Calculated properties

With r²SCAN+rVV10, we obtain for Ba8SrSb6 (R-3) (at 600 K) a force from third-order IFCs as % of that from second-order IFCs at classical thermal displacements of 28, a 4ph percentage of the scattering rate of heat-carrying modes of 21 and a percentage of κ$_{lat}$ carried by phonon coherences of 32.
With DFT (r2SCAN), we obtain for LaAs$_2$P (#6) (calculated at 600 K) a force from third-order IFCs as % of that from second-order IFCs at classical thermal displacements of 26, a 4ph percentage of the scattering rate of heat-carrying modes of 11 and a percentage of κ$_{lat}$ carried by phonon coherences of 2.
Calculations on chalcopyrite AgGaS$_2$ (calculated at 300 K) with DFT (r2SCAN) yield a force from third-order IFCs as % of that from second-order IFCs at classical thermal displacements of 21, a 4ph percentage of the scattering rate of heat-carrying modes of 32 and a percentage of κ$_{lat}$ carried by phonon coherences of 11.
With r²SCAN+rVV10, we obtain for CsBeCl$_3$ (#12) (calculated at 300 K) a force from third-order IFCs as % of that from second-order IFCs at classical thermal displacements of 22, a 4ph percentage of the scattering rate of heat-carrying modes of 19 and a percentage of κ$_{lat}$ carried by phonon coherences of 18.
Calculations on Ge$_2$ON$_2$ (#44) (calculated at 600 K) with DFT (r2SCAN) yield a force from third-order IFCs as % of that from second-order IFCs at classical thermal displacements of 19, a 4ph percentage of the scattering rate of heat-carrying modes of 10 and a percentage of κ$_{lat}$ carried by phonon coherences of 1.
With DFT (r2SCAN), we obtain for GaN (#136) (calculated at 300 K) a force from third-order IFCs as % of that from second-order IFCs at classical thermal displacements of 14, a 4ph percentage of the scattering rate of heat-carrying modes of 5 and a percentage of κ$_{lat}$ carried by phonon coherences of 0.00.
Calculations on TaO$_2$ (#88) (calculated at 300 K) with DFT (r2SCAN) yield a force from third-order IFCs as % of that from second-order IFCs at classical thermal displacements of 15 and a 4ph percentage of the scattering rate of heat-carrying modes of 5.
Calculations on In4S3 (Pnnm) (at 300 K) with r²SCAN+rVV10 yield a force from third-order IFCs as % of that from second-order IFCs at classical thermal displacements of 22, a 4ph percentage of the scattering rate of heat-carrying modes of 17 and a percentage of κ$_{lat}$ carried by phonon coherences of 18.
Calculations on hexagonal ZrO (calculated at 300 K) with DFT (r2SCAN) yield a force from third-order IFCs as % of that from second-order IFCs at classical thermal displacements of 13, a 4ph percentage of the scattering rate of heat-carrying modes of 2 and a percentage of κ$_{lat}$ carried by phonon coherences of 0.00.
With r²SCAN+U, we obtain for NiWO$_4$ (#12) (calculated at 600 K) a force from third-order IFCs as % of that from second-order IFCs at classical thermal displacements of 19, a 4ph percentage of the scattering rate of heat-carrying modes of 11 and a percentage of κ$_{lat}$ carried by phonon coherences of 18.
With DFT (r2SCAN), we obtain for 8H-ZnS (P63mc) (at 300 K) a force from third-order IFCs as % of that from second-order IFCs at classical thermal displacements of 21, a 4ph percentage of the scattering rate of heat-carrying modes of 17 and a percentage of κ$_{lat}$ carried by phonon coherences of 1.
With DFT (r2SCAN), we obtain for rock-salt SrO (#225) (calculated at 600 K) a force from third-order IFCs as % of that from second-order IFCs at classical thermal displacements of 22, a 4ph percentage of the scattering rate of heat-carrying modes of 20 and a percentage of κ$_{lat}$ carried by phonon coherences of 3.
With DFT (r2SCAN), we obtain for K4Na2TeO6 (P21/c) (at 300 K) a force from third-order IFCs as % of that from second-order IFCs at classical thermal displacements of 19, a 4ph percentage of the scattering rate of heat-carrying modes of 10 and a percentage of κ$_{lat}$ carried by phonon coherences of 29.
Calculations on orthorhombic BaF2 (Pnma) (at 300 K) with DFT (r2SCAN) yield a force from third-order IFCs as % of that from second-order IFCs at classical thermal displacements of 22, a 4ph percentage of the scattering rate of heat-carrying modes of 14 and a percentage of κ$_{lat}$ carried by phonon coherences of 16.
With r²SCAN+U, we obtain for CoIn2TeO8 (Cmmm) (at 300 K) a force from third-order IFCs as % of that from second-order IFCs at classical thermal displacements of 15, a 4ph percentage of the scattering rate of heat-carrying modes of 7 and a percentage of κ$_{lat}$ carried by phonon coherences of 6.
With DFT (r2SCAN), we obtain for LaMn2SiN (Cmcm) (at 300 K) a force from third-order IFCs as % of that from second-order IFCs at classical thermal displacements of 16, a 4ph percentage of the scattering rate of heat-carrying modes of 3 and a percentage of κ$_{lat}$ carried by phonon coherences of 1.